formula & system & functional & remark & ∫(ρ↑ − ρ↓) dV over the atom's Voronoi cell [electrons] \\
\hline
Si & B_Si–Si_i complex, charge 0, spin 1/2, about Cs symmetry, nucleus: Si with 4 Si at 2.32 to 2.38 Å, 4.58 Å from the atom with the most spin & PBEsol on HSE06 geometries & this charge is never the stable one & 0.034 \\